First-principles data

[PET-OMat-S (machine-learned potential)] Fe3AuAlB7 in Pm: ΔHf = -0.01 eV atom⁻¹
[LAK] MnFeAlAs in P21 (remark: doubtful: it includes the strain energy of another functional's geometry): ΔHf = 0.08 eV atom⁻¹
[RPBE] LaAuCoGe2 in I-4m2 (remark: doubtful: it includes the strain energy of another functional's geometry): ΔHf = -0.40 eV atom⁻¹
[DFT (LDA)] BiSbSeTe2 in C2/m: ΔHf = -0.25 eV atom⁻¹
[MACE-MPA-0 (machine-learned potential)] MnPt3 in P4/mmm (remark: not the ground state): ΔHf = -0.38 eV atom⁻¹
[SevenNet-0 (machine-learned potential)] β-Ga2O3 in C2/m: ΔHf = -1.89 eV atom⁻¹ [measured: formation enthalpy = -1083.5 kJ/mol (298 K)]
[SCAN] SiSn in Pm-3m (remark: doubtful: it includes the strain energy of another functional's geometry): ΔHf = 0.67 eV atom⁻¹
[optB88-vdW] ScSbSe2Te in R3m: ΔHf = -0.88 eV atom⁻¹
[DFT-r2SCAN] Pb2WO5 in C2/m: ΔHf = -1.88 eV atom⁻¹
[LAK] Cd2Mg6S7Se in Cm (remark: doubtful: it includes the strain energy of another functional's geometry): ΔHf = -1.47 eV atom⁻¹
[DFT-r2SCAN] TiPtPd2Ge2 in P2/m (remark: doubtful: it includes the strain energy of another functional's geometry): ΔHf = -0.42 eV atom⁻¹
[SevenNet-l3i5 (machine-learned potential)] Zn2HfGeO6 in R3: ΔHf = -2.07 eV atom⁻¹
[PET-OMat-S (machine-learned potential)] B3Al3N4P2 in Cm: ΔHf = -0.67 eV atom⁻¹
[DFT-PBE] RuS2 in P63/mmc (remark: doubtful: it includes the strain energy of another functional's geometry): ΔHf = -0.13 eV atom⁻¹ [measured: RuS2 (Pa-3): formation enthalpy = -196.6 kJ/mol (298 K)]
[DFT (LDA)] MnCoAs in P4/nmm: ΔHf = -0.22 eV atom⁻¹
[rSCAN] Al2CoNi in P4/mmm: ΔHf = -0.63 eV atom⁻¹
[DFT-r2SCAN] SrBi in Cmcm: ΔHf = -0.86 eV atom⁻¹
[PET-OMat-S (machine-learned potential)] Sn3S2Se in Immm: ΔHf = -0.42 eV atom⁻¹
[DFT-PBEsol] ZrOS in I-4m2: ΔHf = -1.99 eV atom⁻¹
[MACE-MPA-0 (machine-learned potential)] ZnFeTe2 in Pmmm (remark: doubtful): ΔHf = 0.08 eV atom⁻¹
[DFT (LDA)] Sn2ZnO3 in P4/nmm: ΔHf = -1.33 eV atom⁻¹
[PET-OMAD-S (machine-learned potential)] Mo2SSe3 in P-6m2 (remark: doubtful: it includes the strain energy of another functional's geometry): ΔHf = -0.77 eV atom⁻¹
[SevenNet-l3i5 (machine-learned potential)] Ge2SbAuTe5 in P3m1: ΔHf = -0.08 eV atom⁻¹
[PET-MAD-S 1.6+D3(BJ) (machine-learned potential)] InGa3Se4 in P3m1: ΔHf = -0.67 eV atom⁻¹
[DFT-PBEsol] LiCo6P4 in P-6m2: ΔHf = -0.75 eV atom⁻¹
[DFT-PBE] YCo4B in P6/mmm, moments aligned ferromagnetically: ΔHf = -0.30 eV atom⁻¹
[DFT-PBE] ZrMoCN in R3m: ΔHf = -0.75 eV atom⁻¹
[DFT-PBE] Sr3Mg3FeBi4 in P63mc: ΔHf = -0.37 eV atom⁻¹
[PW91] BaAs2 in P6/mmm: ΔHf = -0.78 eV atom⁻¹
[MS2] Li2FCl in P4/mmm (remark: doubtful: it includes the strain energy of another functional's geometry): ΔHf = -2.24 eV atom⁻¹
[DFT-PBEsol] PtCu2 in C2/m (remark: doubtful: it includes the strain energy of another functional's geometry): ΔHf = -0.09 eV atom⁻¹
[WC] GeSO3 in P21/m (remark: doubtful: it includes the strain energy of another functional's geometry): ΔHf = -1.12 eV atom⁻¹